Calculated properties

LDA run on monoclinic Zr5P2Se4 [C2/m, No. 12] finished: density of states within about 0.4 eV of the Fermi level = 0.376 states/eV per atom
WC run on Nb2Fe [I4/mcm], Co substituting for Fe, 1 in 8 finished: density of states within about 0.4 eV of the Fermi level = 1.152 states/eV per atom
LDA run on cubic TiAl7 [Fm-3m, No. 225] finished: density of states within about 0.4 eV of the Fermi level = 0.614 states/eV per atom
PBEsol run on C14 Laves phase YbCd2, neutral Yb-on-Cd antisite (6-fold site), periodic cell with 36 atoms finished: density of states within about 0.4 eV of the Fermi level = 3.673 states/eV per atom
LDA (VWN) run on rock salt TiN [Fm-3m, No. 225], substitutional Ni impurity at the Ti site, sublattice concentration 1/16 finished: density of states within about 0.4 eV of the Fermi level = 0.470 states/eV per atom, spin polarisation near the Fermi level = -10.93 %, net spin moment of the cell = 1.343 μB, largest spin moment on one atom = 0.945 μB
r2SCAN run on Ba2Au3AgGa4 [C222], Cs substituting for Ba, 1 in 6 finished: density of states within about 0.4 eV of the Fermi level = 0.485 states/eV per atom
mTASK run on hexagonal NbCo2 [P6_3/mmc, No. 194] finished: density of states within about 0.4 eV of the Fermi level = 0.952 states/eV per atom, spin polarisation near the Fermi level = -28.52 %, largest spin moment on one atom = 1.822 μB
r²SCAN+rVV10 run on rhombohedral AgCuNiSn [R-3m, No. 166], neutral Sn monovacancy (next to 6 Cu and 2 Ni), periodic cell with 32 atoms finished: density of states within about 0.4 eV of the Fermi level = 0.395 states/eV per atom
r2SCAN run on trigonal Pt3Pd3Ge2Si [P3, No. 143] finished: density of states within about 0.4 eV of the Fermi level = 0.194 states/eV per atom
LDA run on hexagonal Y3InO [P6_3/mmc, No. 194], substitutional S impurity at the O site, sublattice concentration 1/6 finished: density of states within about 0.4 eV of the Fermi level = 0.838 states/eV per atom
r2SCAN run on tetragonal Co3Pd [P4/mmm, No. 123], neutral Co-on-Pd antisite, periodic cell with 32 atoms finished: density of states within about 0.4 eV of the Fermi level = 0.802 states/eV per atom, spin polarisation near the Fermi level = -66.35 %, net spin moment of the cell = 50.04 μB, largest spin moment on one atom = 2.083 μB
r²SCAN+SOC run on tetragonal Rh2AgGa2 [P4/mbm, No. 127] finished: density of states within about 0.4 eV of the Fermi level = 0.368 states/eV per atom
PBEsol run on CaMg4Rh [Pmma] finished: density of states within about 0.4 eV of the Fermi level = 0.537 states/eV per atom
v2-sregTM run on tetragonal FePt3 [P4/mmm, No. 123], substitutional W impurity at the Pt site (site 2 of 2), sublattice concentration 1/24 finished: density of states within about 0.4 eV of the Fermi level = 0.786 states/eV per atom, spin polarisation near the Fermi level = 2.44 %, net spin moment of the cell = 1.637 μB, largest spin moment on one atom = 3.300 μB
r²SCAN+D3(BJ)-ATM run on orthorhombic GeSi3C3Sn [Amm2, No. 38], substitutional N impurity at the C site (4-fold site), sublattice concentration 1/12 finished: density of states within about 0.4 eV of the Fermi level = 0.062 states/eV per atom
HSE06 run on trigonal Y3As2Bi [P-3m1, No. 164], neutral Bi monovacancy, periodic cell with 24 atoms finished: density of states within about 0.4 eV of the Fermi level = 0.241 states/eV per atom
vdW-DF2 run on tetragonal Cs2TaBr4I2 [I4/mmm, No. 139] finished: density of states within about 0.4 eV of the Fermi level = 0.812 states/eV per atom
r2SCAN run on NbFe3 [Pm-3m] finished: density of states within about 0.4 eV of the Fermi level = 0.846 states/eV per atom, spin polarisation near the Fermi level = -83.04 %, largest spin moment on one atom = 1.971 μB
TASK run on WSiGe [Amm2] finished: density of states within about 0.4 eV of the Fermi level = 0.304 states/eV per atom
LDA run on Hf3Rh2Al3 [P-62m], neutral Rh-on-Hf antisite, 24-atom cell finished: density of states within about 0.4 eV of the Fermi level = 0.546 states/eV per atom
r2SCAN run on orthorhombic Pd4Te [Fdd2, No. 43] finished: density of states within about 0.4 eV of the Fermi level = 0.628 states/eV per atom
HSE06 run on Pt5NiGeSi2 [C2], neutral Si-on-Ge antisite, 36-atom cell finished: density of states within about 0.4 eV of the Fermi level = 0.251 states/eV per atom
r2SCAN run on C15 TaCr2, substitutional Cd impurity at the Cr site, sublattice concentration 1/16 finished: density of states within about 0.4 eV of the Fermi level = 0.809 states/eV per atom
r²SCAN+SOC run on triclinic Ta2W5MoN8 [P1, No. 1] finished: density of states within about 0.4 eV of the Fermi level = 0.438 states/eV per atom